Simulation summary

A surface Ru atom (bonded to 9 Ru, and to O of the adsorbate; 0.1 Å above the adsorbate-free surface's top heavy atom; one of 3 alike) beside intact adsorbed Hf(OEt)4 on uncovered (0001) face of ruthenium (surface coverage 0.63 nm⁻²) was studied in r2SCAN on r2SCAN+rVV10 geometries, where its ground-state Bader charge of Ru equals 0.16 e, its Q_Bader of Ru (final state, incl. core-hole charge) equals -0.13 e and its difference between the highest and lowest initial-state Ru 3d5/2 shifts of like atoms equals 0.07 eV.
Within r2SCAN on r2SCAN+rVV10 geometries, a Ru atom (bonded to 6 C, and to 4 Rh of the surface) of intact adsorbed RuCp2 on bare Rh(111) (coverage 1.01 per nm²) (remark: partly dissociated, with a bond stretched by over 18%; at best metastable, as a reacted form is lower) is found to have a ground-state Bader charge of Ru of 0.49 e, a Q_Bader of Ru (final state, incl. core-hole charge) of 0.14 e and a number of electrons gained by the adsorbate on core-hole formation from Bader analysis, which overestimates the charge transfer of 1.14.